Rh2PdZn9 [P4/mmm] by DFT-r2SCAN → reflectance dip wavelength 430 nm, R at the reflectance dip 37 %
AsN2Se2 [C2/m] by r2SCAN+rVV10 → reflectance dip wavelength 520 nm, R at the reflectance dip 23 %
Ir2FeAl [P4/mmm] by DFT-r2SCAN → reflectance dip wavelength 720 nm, R at the reflectance dip 48 %
ZrNiRuZn [Pmmm] by DFT-r2SCAN → reflectance dip wavelength 400 nm, R at the reflectance dip 50 %
Sr2Cu3AgGe4 [P-4m2] by DFT-r2SCAN → reflectance dip wavelength 440 nm, R at the reflectance dip 24 %
ScNbFe2 [Fm-3m] by DFT-r2SCAN → reflectance dip wavelength 480 nm, R at the reflectance dip 52 %
Ca2LaAl9 [R-3m] by DFT-r2SCAN → reflectance dip wavelength 420 nm, R at the reflectance dip 62 %
Sr3AuAl3Ge2 [P-62m] by DFT-r2SCAN → reflectance dip wavelength 460 nm, R at the reflectance dip 52 %
YMgCuGa [F-43m] by DFT-r2SCAN → reflectance dip wavelength 560 nm, R at the reflectance dip 44 %
TaNbAu4 [Cmmm] by DFT-r2SCAN → reflectance dip wavelength 520 nm, R at the reflectance dip 45 %
SrGa2Al4 [Cmmm] by DFT-r2SCAN → reflectance dip wavelength 620 nm, R at the reflectance dip 65 %
Sc2Mg2PtAuZn2 [P-4m2] by DFT-r2SCAN → reflectance dip wavelength 460 nm, R at the reflectance dip 34 %
Zr2TiAl3 [P63/mmc] by DFT-r2SCAN → reflectance dip wavelength 580 nm, R at the reflectance dip 50 %
La3Zn4Sn4 [Immm] by DFT-r2SCAN → reflectance dip wavelength 600 nm, R at the reflectance dip 49 %
PdGe2 [Fm-3m] by DFT-r2SCAN → reflectance dip wavelength 630 nm, R at the reflectance dip 58 %
CaScAgSn [F-43m] by DFT-r2SCAN → reflectance dip wavelength 530 nm, R at the reflectance dip 41 %
TiPd4Al5 [P4/mmm] by DFT-r2SCAN → reflectance dip wavelength 420 nm, R at the reflectance dip 34 %
Ti6IrZn [Pm-3] by DFT-r2SCAN → reflectance dip wavelength 410 nm, R at the reflectance dip 46 %
Ba2MgAg2 [P4/mbm] by DFT-r2SCAN → reflectance dip wavelength 400 nm, R at the reflectance dip 45 %
V3Mo2Al [P4/mmm] by DFT-r2SCAN → reflectance dip wavelength 430 nm, R at the reflectance dip 54 %
La8As3Se4S [R-3m] by r2SCAN+rVV10 → reflectance dip wavelength 710 nm, R at the reflectance dip 6 %
TiAl5 [P6322] by DFT-r2SCAN → reflectance dip wavelength 480 nm, R at the reflectance dip 57 %
Hf4ZnGeC2 [P-6m2] by DFT-r2SCAN → reflectance dip wavelength 700 nm, R at the reflectance dip 45 %
Mg2NiP [Amm2] by DFT-r2SCAN → reflectance dip wavelength 460 nm, R at the reflectance dip 40 %